Calculated properties

Q: What does PBEsol+D3(BJ) give for NaAsTe2 (R3m)?
A: The orientationally averaged effective hole mass (harmonic average) is 0.480 m0.

Q: What does r2SCAN+D3(BJ)-ATM give for GaAg2LuS4 (I-4, tetragonal)?
A: The orientationally averaged effective hole mass (harmonic average) is 2.121 m0.

Task: estimate the GGA-PBEsol result for CsKS (P4/nmm).
Answer: orientationally averaged effective hole mass (harmonic average) 1.599 m0, GH 7.80 GPa, Young's modulus E in the Hill approximation 20.50 GPa, stiffness matrix element C11 30.85 GPa and stiffness matrix element C12 6.80 GPa

Task: estimate the LDA result for LiNa3Cl2I2 (C2, monoclinic) (remark: doubtful).
Answer: orientationally averaged effective hole mass (harmonic average) 4.895 m0

Q: What does PBEsol+D3(BJ) give for LaHSe2 (P21/m, monoclinic) (remark: doubtful)?
A: The orientationally averaged effective hole mass (harmonic average) is 0.565 m0.

Task: estimate the SCAN+rVV10 result for Sn3As2P (C2/m, monoclinic) (remark: doubtful: the gap is so narrow that the bands may be inverted).
Answer: orientationally averaged effective hole mass (harmonic average) 0.140 m0

Task: estimate the EV93 result for ZnAg2SiS2Se2 (Fmm2, orthorhombic).
Answer: orientationally averaged effective hole mass (harmonic average) 0.789 m0

Q: What does r2SCAN+SOC give for InLiGeF6 (P312, trigonal)?
A: The orientationally averaged effective hole mass (harmonic average) is 1.380 m0.

Task: estimate the HSE result for KRbCs2H4 (Cmmm, orthorhombic) (remark: doubtful).
Answer: orientationally averaged effective hole mass (harmonic average) 0.755 m0

Task: estimate the r²SCAN result for Ba3SiS5 (I4/mcm, tetragonal).
Answer: orientationally averaged effective hole mass (harmonic average) 0.685 m0

Task: estimate the rVV10 result for Pb4SnSe4Te (R3m, rhombohedral) (remark: doubtful).
Answer: orientationally averaged effective hole mass (harmonic average) 0.115 m0

Q: What does LDA give for GaBiO3 (R-3, rhombohedral) (remark: doubtful: it relaxed to a cell whose proportions differ from the given one's by over 8%)?
A: The orientationally averaged effective hole mass (harmonic average) is 1.171 m0.

Task: estimate the GGA-PBEsol result for Be3Zn3Te4Se2 (P1) (remark: doubtful: it relaxed to a cell whose proportions differ from the given one's by over 8%).
Answer: orientationally averaged effective hole mass (harmonic average) 0.289 m0, GH 32.36 GPa, Young's modulus E in the Hill approximation 82.13 GPa, highest zone-center phonon frequency of the computed cell 478.5 cm-1, energy relative to the composition-weighted average of BeZnTe2 and BeZnSe2 in their R3m forms 15.34 meV/atom and Poisson's ratio (Hill) 0.269

Task: estimate the GGA-PBEsol result for Sr4SbPBr2 (I-4m2, tetragonal).
Answer: orientationally averaged effective hole mass (harmonic average) 0.491 m0, GH 18.67 GPa, Young's modulus E in the Hill approximation 46.32 GPa, highest zone-center phonon frequency of the computed cell 250.1 cm-1, energy relative to the composition-weighted average of Sr2SbBr and Sr2PBr in their I41/amd forms 13.31 meV/atom and Poisson's ratio (Hill) 0.240

Q: What does r²SCAN give for SnSi4C5 (Imm2, orthorhombic)?
A: The orientationally averaged effective hole mass (harmonic average) is 0.576 m0, the GH is 171.8 GPa, the Young's modulus E in the Hill approximation is 403.1 GPa, the Poisson's ratio (Hill) is 0.173 and the empirically predicted hardness HV is 25.95 GPa.

Q: What does rVV10 give for GeC2O4 (C2/c)?
A: The orientationally averaged effective hole mass (harmonic average) is 1.515 m0, the GH is 8.84 GPa, the Young's modulus E in the Hill approximation is 22.63 GPa and the Poisson's ratio (Hill) is 0.280.

Q: What does r²SCAN give for YLiSSe (R3m, rhombohedral)?
A: The orientationally averaged effective hole mass (harmonic average) is 0.864 m0.

Q: What does LDA give for HgRbCsGeSe4 (I-4, tetragonal)?
A: The orientationally averaged effective hole mass (harmonic average) is 0.615 m0 and the highest zone-center phonon frequency of the computed cell is 264.1 cm-1.

Task: estimate the r2SCAN-L result for CdNaCsTe2 (I-4m2, tetragonal).
Answer: orientationally averaged effective hole mass (harmonic average) 0.539 m0

Q: What does LDA give for CsAlTe2 (I4/mcm)?
A: The orientationally averaged effective hole mass (harmonic average) is 0.473 m0.

Task: estimate the r²SCAN result for BeSiBiSb (Cc, monoclinic).
Answer: orientationally averaged effective hole mass (harmonic average) 0.170 m0, highest zone-center phonon frequency of the computed cell 494.4 cm-1 and energy relative to the composition-weighted average of BeSiSb2 and BeSiBi2 in their I-42d forms 0.801 meV/atom

Q: What does r2SCAN+D4+SOC give for AuCsTe2Se (C2/c, monoclinic)?
A: The orientationally averaged effective hole mass (harmonic average) is 0.930 m0.

Task: estimate the OFR2 result for CdZnMg2Te4 (Pm, monoclinic).
Answer: orientationally averaged effective hole mass (harmonic average) 0.377 m0 and energy relative to the composition-weighted average of MgCdTe2 and MgZnTe2 in their Pmn21 forms 3.285 meV/atom

Q: What does r²SCAN give for ZrHfLa2N2O4 (C2, monoclinic)?
A: The orientationally averaged effective hole mass (harmonic average) is 1.238 m0, the highest zone-center phonon frequency of the computed cell is 826.8 cm-1 and the energy relative to the composition-weighted average of LaHfNO2 and LaZrNO2 in their I212121 forms is 0.045 meV/atom.